SnSi3 (tin silicide) [P-4m2], -3% uniaxial deformation along [100] / r2SCAN / lattice constant c 5.814 Å / density 3.669 g/cm³ / mean distance to the nearest neighbour 2.417 Å / shortest distance from Si to its first shell of neighbours 2.366 Å / longest distance from Si to its first shell of neighbours 2.558 Å / mean transverse strain 0.613 %